Task: estimate the optB88-vdW//rev-vdW-DF2 result for SiH2OH/Ru(0001) (remark: the same calculation in rev-vdW-DF2 missed its lab check; a bond is so stretched that an adsorbate may be little more than its pieces; some starts fell apart, so it may be short-lived).
Answer: formation energy (against H2O(g), SiH4(g) and H2(g)) -3.10 eV

Q: What does rev-vdW-DF2 give for MoCp2Cl adsorbed on Mo(110) (remark: this method missed its lab check; some starts fell apart, so it may be short-lived)?
A: The formation energy (against Mo(s), CH4(g), HCl(g) and H2(g)) is 6.38 eV.

Q: What does DFT-HSE06 give for one F atom replacing one O atom in a-InGaZnO4 cooled at a rate of 270 K ps⁻¹ (O site with d(O–Ga) = 1.80 Å and d(O–In) = 2.16, 2.17 Å in the defect-free cell, εF at CBM, μ = ½E(F2) and ½E(O2)) (remark: a learned potential made the glass; not checked against measurements; one site in one model)?
A: The formation energy (charge +1) is -0.38 eV and the formation energy (charge -1) is 0.10 eV.